Computed values

* GeSb2SeTe3 (R3m), neutral V_Ge center, 28-atom cell, from the pure elements: PET-OMat-S (machine-learned potential) (remark: doubtful: it includes the strain energy of another functional's geometry) ΔEf 0.84 eV
* W2MoGeSi5 (Cm), neutral Si vacancy (next to 1 Ge, 1 Mo, 4 Si and 4 W), 27-atom cell, from the pure elements: PET-OMat-S (machine-learned potential) ΔEf 2.12 eV
* Rh2CuS4 (I41/amd), neutral V_Cu center, 28-atom cell, from the pure elements: SevenNet-0 (machine-learned potential) ΔEf 0.61 eV
* ordered ZnS0.6Se0.4 (Cm), neutral S_Se center (site 2 of 2), 30-atom cell, from the pure elements: PBE+D3(BJ) (remark: doubtful: it includes the strain energy of another functional's geometry) ΔEf -0.46 eV
* WCr2P3 (P-6m2), neutral P vacancy (next to 6 Cr), 24-atom cell, from the pure elements: DFT-PBE ΔEf 2.89 eV
* GdNa3Br6 (R3), neutral V_Na center (site 1 of 3), 30-atom cell, from the pure elements: DFT-PBE ΔEf 4.32 eV
* CdZn2S2Se (P3m1), neutral O interstitial, 24-atom cell, from the pure elements: DFT (r2SCAN) (remark: doubtful: it includes the strain energy of another functional's geometry) ΔEf -0.12 eV
* ordered Hf0.25Ti0.75O2 (Cmmm), neutral V_Ti center (site 1 of 2), 24-atom cell, from the pure elements: DFT-PBE (remark: doubtful: it includes the strain energy of another functional's geometry) ΔEf 14.86 eV